Simulation summary

CuInTiSe2S [Cmcm]
functional: r2SCAN
elastic tensor component C11: 109 GPa
elastic tensor component C12: 23.5 GPa
elastic tensor component C13: 21.2 GPa
elastic tensor component C22: 53.5 GPa
elastic tensor component C23: 12.6 GPa
elastic tensor component C33: 120 GPa

Ca₂WMoO₆ [P2₁/c]
functional: r²SCAN+U
elastic tensor component C46: 4.3 GPa